## orthorhombic SrZnAsP (Imm2)
DFT (r2SCAN) results
ρ$_{calc}$: 4.89 g/cc
energy relative to competing phases: 35 meV atom⁻¹
crystal binding energy relative to isolated atoms: 3.22 eV/atom